{"formula": "IrTiHf2O8", "sg": "C2/m", "xc": "GGA-PBEsol", "volume [Å³/atom]": 11.5}
{"formula": "MgBaPH", "sg": "P4/nmm", "xc": "HSE06", "volume [Å³/atom]": 22.0}
{"formula": "InBPSb", "sg": "P-4m2", "xc": "mBEEF", "volume [Å³/atom]": 20.7}
{"formula": "Mg3CdSe2Te2", "sg": "R3m", "xc": "HSE06", "computed band gap [eV]": 2.11}
{"formula": "Sn2Al4FeSc2", "sg": "I4/mmm", "xc": "LDA", "volume [Å³/atom]": 17.9}
{"formula": "FePd4Ni4", "sg": "I4/mmm", "xc": "GGA-PBEsol", "net magnetic moment [μB/atom]": 0.77}
{"formula": "Al5AuMoNb", "sg": "Pmm2", "xc": "GGA-PBEsol", "volume [Å³/atom]": 15.4}
{"formula": "Cd3BeSe2Te2", "sg": "Pmm2", "xc": "SG4", "bulk modulus [GPa]": 51}
{"formula": "PbZnSSe", "sg": "R3m", "xc": "PET-OMAD-S (machine-learned potential)", "lowest optical phonon at the zone centre (negative if imaginary) [cm⁻¹]": 43.34}
{"formula": "CoRu2Mo", "sg": "Pmm2", "xc": "SevenNet-l3i5 (machine-learned potential)", "formation energy [eV/atom]": 0.04}
{"formula": "Cu5Hg", "sg": "P-62m", "xc": "r2SCAN+D4+SOC", "density of states within about 0.2 eV of the Fermi level [states/eV per atom]": 0.274}
{"formula": "Np2Te5", "sg": "P42/nmc", "xc": "PET-OMat-S (machine-learned potential)", "bulk modulus [GPa]": 56}